Computed values

titanium impurity at the CSL Σ5 (310)[001] symmetric tilt boundary in fcc copper, Cu substitutional site, 1.1 Å off the boundary plane, 1 solute/0.81 nm² by DFT (r2SCAN) (remark: this method missed its lab check) => segregation energy ΔE_seg from a bulk Cu substitutional site (negative if bound) 0.14 eV